Calculated properties

## m-HfO2, C–Ta defect pair (C_O–Ta_Hf), charge -2, spin 1/2, on the O site with 4 Hf at a mean 2.20 Å, about C1 symmetry, nucleus: Ta with 1 C at 2.03 Å and 6 O at 2.08 to 2.28 Å, part of the defect and with the most spin
HSE06 hybrid DFT results
remark: transition-metal guests' couplings missed their lab check; much of the isotropic part may be the PAW potential's error; the PAW potential made test molecules' isotropic parts too large; the orbital term is left out, and may be large; the isotropic part lacks core polarization; in a test radical the isotropic part was over 25% off the all-electron value
isotropic part a_iso of the ¹⁸¹Ta hyperfine tensor: -429 MHz